Computed values

[MACE-MPA-0 (machine-learned potential)] tetragonal PdPtNiGa (space group P4/nmm): Hill shear modulus = 59.13 GPa, E_Hill = 160.1 GPa, C11 = 242.6 GPa, C12 = 145.9 GPa, C13 = 162.1 GPa, C33 = 214.3 GPa
[r2SCAN] trigonal CaZrN2O8 (space group P-3): Hill shear modulus = 33.78 GPa, E_Hill = 86.31 GPa, C11 = 109.1 GPa, C12 = 33.49 GPa, C13 = 46.10 GPa
[MACE-MPA-0 (machine-learned potential)] Co4SiGe (space group Pmc21): Hill shear modulus = 89.60 GPa, E_Hill = 236.0 GPa, Poisson's ratio from the Hill-averaged bulk and shear moduli = 0.317, polycrystalline longitudinal sound velocity = 6.318 km s⁻¹, polycrystalline transverse sound velocity = 3.269 km s⁻¹, Debye temperature (elastic) = 488.3 K
[PET-MAD-S 1.6 (machine-learned potential)] Bi6Se5 (space group C2/m): Hill shear modulus = 12.99 GPa, E_Hill = 34.57 GPa, Poisson's ratio from the Hill-averaged bulk and shear moduli = 0.331, polycrystalline longitudinal sound velocity = 2.488 km s⁻¹, polycrystalline transverse sound velocity = 1.250 km s⁻¹, Debye temperature (elastic) = 134.4 K
[MACE-MPA-0 (machine-learned potential)] tetragonal Sn2TiO4 (space group P42/mbc) (remark: doubtful: the cell is unstable against strain in DFT): Hill shear modulus = 12.36 GPa, E_Hill = 34.65 GPa, C11 = 62.35 GPa, C12 = 62.00 GPa, C13 = 36.59 GPa, C33 = 145.7 GPa
[SevenNet-0 (machine-learned potential)] cubic Li3VO4 (space group I-43m): Hill shear modulus = 39.51 GPa, E_Hill = 100.3 GPa, C11 = 99.92 GPa, C12 = 58.80 GPa, C44 = 61.07 GPa, Poisson's ratio from the Hill-averaged bulk and shear moduli = 0.269
[GFN1-xTB (tight binding)] trigonal ordered In0.25Al0.75P0.75As0.25 (space group P3m1), on the lattice of GaAl3P3As: Hill shear modulus = 26.88 GPa, E_Hill = 72.73 GPa, C11 = 122.8 GPa, C12 = 70.42 GPa, C13 = 52.95 GPa, C33 = 142.6 GPa
[PET-MAD-S 1.6 (machine-learned potential)] trigonal GaBN2 (space group P3m1): Hill shear modulus = 130.7 GPa, E_Hill = 335.1 GPa, C11 = 403.6 GPa, C12 = 175.7 GPa, C13 = 121.5 GPa, C33 = 700.6 GPa
[PET-OMAD-S+D3(BJ) (machine-learned potential)] trigonal ordered Mg0.25Hg0.75Se0.75Te0.25 (space group P3m1): Hill shear modulus = 10.55 GPa, E_Hill = 29.57 GPa, C11 = 64.62 GPa, C12 = 47.88 GPa, C13 = 37.66 GPa, C33 = 76.20 GPa
[PET-OMAD-S (machine-learned potential)] monoclinic Y4SnAsS2 (space group P2/m), on the lattice of Y4SnSbS2: Hill shear modulus = 36.46 GPa, E_Hill = 92.04 GPa, Poisson's ratio from the Hill-averaged bulk and shear moduli = 0.262, polycrystalline longitudinal sound velocity = 4.652 km s⁻¹, polycrystalline transverse sound velocity = 2.642 km s⁻¹, Debye temperature (elastic) = 301.6 K
[PET-MAD-S 1.6 (machine-learned potential)] trigonal VWCN (space group P3m1): Hill shear modulus = 121.6 GPa, E_Hill = 320.3 GPa, C11 = 419.1 GPa, C12 = 160.3 GPa, C13 = 266.1 GPa, C33 = 437.5 GPa
[MACE-MPA-0 (machine-learned potential)] monoclinic CsGa5S8 (space group C2/m) (remark: doubtful: it relaxed to a cell whose proportions differ from the given one's by over 8%): Hill shear modulus = 10.15 GPa, E_Hill = 24.64 GPa, Poisson's ratio from the Hill-averaged bulk and shear moduli = 0.214, polycrystalline longitudinal sound velocity = 2.883 km s⁻¹, polycrystalline transverse sound velocity = 1.739 km s⁻¹, Debye temperature (elastic) = 193.0 K
[MACE-MPA-0 (machine-learned potential)] Zr3NbAl2C2 (space group P-6m2): Hill shear modulus = 80.70 GPa, E_Hill = 201.8 GPa, highest Γ-point phonon frequency of the simulation cell = 495.5 1/cm, ΔE relative to the P3m1 configuration = 0.546 meV per atom, Poisson's ratio from the Hill-averaged bulk and shear moduli = 0.250, polycrystalline longitudinal sound velocity = 6.603 km s⁻¹
[PBEsol] tetragonal Ga4SnSb2Se (space group I-42m): Hill shear modulus = 27.88 GPa, E_Hill = 70.40 GPa, C11 = 75.08 GPa, C12 = 37.92 GPa, C13 = 36.11 GPa, C33 = 74.57 GPa
[SevenNet-l3i5 (machine-learned potential)] Ca2Ti2O5 (space group P4/mmm), on the lattice of Sr2Ti2O5: Hill shear modulus = 46.82 GPa, E_Hill = 119.1 GPa, C11 = 208.0 GPa, C12 = 131.6 GPa, C13 = 29.61 GPa, C33 = 96.06 GPa
[MACE-MPA-0 (machine-learned potential)] Cr13CoIr2 (space group P4/mmm): Hill shear modulus = 97.53 GPa, E_Hill = 246.9 GPa, C11 = 272.1 GPa, C12 = 126.3 GPa, C13 = 125.5 GPa, C33 = 282.3 GPa
[MACE-MPA-0 (machine-learned potential)] Ca3YNP2 (space group Immm): Hill shear modulus = 43.10 GPa, E_Hill = 105.7 GPa, Poisson's ratio from the Hill-averaged bulk and shear moduli = 0.226, polycrystalline longitudinal sound velocity = 6.343 km s⁻¹, polycrystalline transverse sound velocity = 3.775 km s⁻¹, Debye temperature (elastic) = 441.7 K
[optB88-vdW] BaHOBr (space group P63mc): Hill shear modulus = 8.41 GPa, E_Hill = 23.24 GPa, C11 = 50.76 GPa, C12 = 30.26 GPa, C13 = 17.79 GPa
[PET-OMat-S (machine-learned potential)] FePt5 (space group Cmmm): Hill shear modulus = 72.79 GPa, E_Hill = 191.8 GPa, Poisson's ratio from the Hill-averaged bulk and shear moduli = 0.318, polycrystalline longitudinal sound velocity = 3.800 km s⁻¹, polycrystalline transverse sound velocity = 1.965 km s⁻¹, Debye temperature (elastic) = 264.7 K
[MACE-MPA-0 (machine-learned potential)] orthorhombic Co7Pd (space group Imm2): Hill shear modulus = 88.72 GPa, E_Hill = 230.5 GPa, Poisson's ratio from the Hill-averaged bulk and shear moduli = 0.299, polycrystalline longitudinal sound velocity = 5.762 km s⁻¹, polycrystalline transverse sound velocity = 3.085 km s⁻¹, Debye temperature (elastic) = 453.7 K
[PET-OMat-S (machine-learned potential)] tetragonal LuMn2Al5 (space group I4/mmm): Hill shear modulus = 68.59 GPa, E_Hill = 165.5 GPa, highest Γ-point phonon frequency of the simulation cell = 330.6 1/cm, Poisson's ratio from the Hill-averaged bulk and shear moduli = 0.206, polycrystalline longitudinal sound velocity = 5.809 km s⁻¹, polycrystalline transverse sound velocity = 3.534 km s⁻¹
[MACE-MPA-0 (machine-learned potential)] rhombohedral BaCuZn2 (space group R-3m): Hill shear modulus = 19.06 GPa, E_Hill = 49.44 GPa, structural energy difference relative to the Cmcm form = 10.40 meV per atom, Poisson's ratio from the Hill-averaged bulk and shear moduli = 0.297, polycrystalline longitudinal sound velocity = 3.437 km s⁻¹, polycrystalline transverse sound velocity = 1.847 km s⁻¹
[PET-MAD-S 1.6 (machine-learned potential)] Ga8PAs4Sb3 (space group R3m): Hill shear modulus = 36.60 GPa, E_Hill = 90.91 GPa, C11 = 111.7 GPa, C12 = 33.65 GPa, C13 = 28.20 GPa, C33 = 125.0 GPa
[r2SCAN+D3(BJ)] COSe (space group R3m): Hill shear modulus = 4.19 GPa, E_Hill = 10.43 GPa, C11 = 10.50 GPa, C12 = 3.95 GPa, C13 = 1.19 GPa